When an O atom (bonded to 2 In, 1 Ga and 1 Zn; 3.64 Å from the defect) at interstitial H (charge -1; as a hydroxyl; nearest metals In at 2.5 Å, In at 2.7 Å, Zn at 2.8 Å, In at 2.8 Å and In at 3.1 Å) in underdense amorphous InGaZnO₄ of density 5.24 g/cm³ is calculated with r2SCAN meta-GGA (remark: such values missed their lab check; a learned potential made the glass; metals trap two of the electrons, and in HSE06 such forms are almost never as stable as charge +1; includes a lasting rearrangement of the glass), the ¹⁷O quadrupole coupling C_Q (eQV_zz/h) is 5.80 MHz and the quadrupole asymmetry parameter η is 0.67.